DFT results

At the r2SCAN+U+rVV10 level, hexagonal B1 Ba1 Fe1 O4 in P63, no. 173 shows an enthalpy of formation of -2.5 eV per atom.
According to HSE06, trigonal Al1 F6 Rb1 Sr1 in P3m1, no. 156 has an enthalpy of formation of -3.6 eV per atom.